Simulation summary

Within PBEsol, the band of the Si-O stretch of O bonded to Hf and Si (mixed with the Hf-O stretch of O bonded to Hf and Si; one mode per cell) at the reacting site after the step O-HfBr3* + H2S → O-HfBr2(SH)* + HBr (earlier: HfBr4 binds at O-H and loses Br as HBr) on α-cristobalite SiO2(101) with 4.9 single silanols per nm² (1.6 nm² cell) (remark: such values missed their lab check in r2SCAN+rVV10; the product may have lower forms) is found to have an ω_harm of 1005 cm⁻¹.